Simulation summary

When KNaLiVSe4 in I-4 is calculated with DFT-PBEsol (remark: without LO-TO splitting), the highest phonon wavenumber at q = 0 (without LO–TO splitting) is 364 1/cm.